- amorphous SiO₂ surface with an OH density of 4.1 nm⁻², reaction O-H* + MoO2Cl2 → O-MoO2Cl* + HCl at a full inhibitor layer of bis(dimethylamino)dimethylsilane (bound by SiMe2(NMe2)2 + H* → SiC4H12N* + C2H7N; 2.1 per nm²), 1.45 nm² cell, gas at 10 Pa: transition-state theory on optB88-vdW//r²SCAN+rVV10 (remark: not checked against measurements; one patch of a glass that a learned potential made; the slab has a lower form; with estimated vibrations) log10 of the net rate per site in s⁻¹, ignoring competing reactions (250 °C) -0.4, log10 of the net rate per site in s⁻¹, ignoring competing reactions (400 °C) -0.4, log10 of the net rate per site in s⁻¹, ignoring competing reactions (550 °C) -0.4
- gas-phase dissociative ionization e⁻ + PMe2(NHtBu) → PMe2⁺ + NHtBu + 2 e⁻: r²SCAN-D4//ωB97X-D3(BJ) (remark: not checked against measurements) thermochemical threshold energy at 0 K 10.96 eV
- wet-chemical Si-H bond oxidation by aqueous H₂O₂ in a Si(GeH₃)(SiH₃)₂-H cluster representing SiGe, 3 further explicit waters, etchant at 1 mol/L, one-step oxidation: ωB97M-V/SMD//B3LYP-D4 (remark: this method missed its lab check; the change with temperature is unreliable; B3LYP-D4 and ωB97M-V disagree, so the saddle may be misplaced; probably too high, as this functional overestimates saddles with a long O-O bond) Gibbs energy barrier at 80 °C (largest rise from the reactants or any minimum reached first) 190.6 kJ/mol, log10 of the Eyring rate per bond in s⁻¹ (80 °C, 1 mol/L of etchant) -15.3
- Al [Fm-3m], Pt migration by the vacancy mechanism, path: the lowest for long-range travel, on Al's site, paired with a vacancy of Al: r2SCAN meta-GGA (remark: the same calculation in PBEsol missed its lab check) lowest principal value of the saddle's elastic dipole less the ground state's orientation average (positive if it expands the crystal) 1.5 eV, middle principal value of the saddle's elastic dipole less the ground state's orientation average (positive if it expands the crystal) 5.5 eV, highest principal value of the saddle's elastic dipole less the ground state's orientation average (positive if it expands the crystal) 6.8 eV